Simulation summary

* MgAl₂SiP₄ (I-42m, #121), temperature: 800: Boltzmann equation in r2SCAN+rVV10 average lattice thermal conductivity at 800 K from the Boltzmann transport equation with r2SCAN 13.28 W/(m K), lattice contribution to the thermal conductivity along the least conducting axis at 800 K, calculated by solving the BTE with the r²SCAN functional 13.12 W/(m K), lattice thermal conductivity anisotropy ratio κ_max/κ_min at 800 K (BTE, r2SCAN) 1.02, r2SCAN BTE mode-averaged phonon linewidth normalized by frequency at 800 K 1.50 %, fraction of the phonon thermal conductivity carried by interband tunneling at 800 K (r2SCAN BTE) 2.45 %